- α-quartz SiO2(0001) surface at a geminal hydroxyl coverage of 9.7 nm⁻², C atom (in C12H33HfN4; bonded to 3 H and N; 2.3 Å above the adsorbate-free surface's top heavy atom; one of 2 alike) of reacted Hf(NEtMe)4 (turned into C12H33HfN4 (with H from the slab, on O)), coverage 0.70 per nm²: r²SCAN ΔSCF on r²SCAN+rVV10 geometries (remark: not checked against measurements; other products may be lower) core-level C 1s binding-energy shift (relative to C bonded to 3 H and N in gaseous Hf(NEtMe)4) 0.06 eV, initial-state part of the C 1s shift (relative to C bonded to 3 H and N in gaseous Hf(NEtMe)4) 0.82 eV, final-state (screening) part of the C 1s shift (relative to C bonded to 3 H and N in gaseous Hf(NEtMe)4) -0.76 eV